We ran optB86b-vdW on HfZr2O6 (space group P-3m1, #164) (at 8 GPa) and found that its electron effective mass is 0.86 mₑ. We ran DFT (r2SCAN) on InGa2AlSb4 (space group R3m, #160) (+3% uniaxial strain along [0001]) and found that its lattice parameter a is 4.395 Å, its lattice parameter c is 44.65 Å, its ρ_calc is 5.124 g cm⁻³, its mean nearest-neighbour (NN) spacing is 2.707 Å, its shortest Ga–neighbor distance in the first coordination shell is 2.694 Å and its longest Ga bond length in the first coordination shell is 2.703 Å.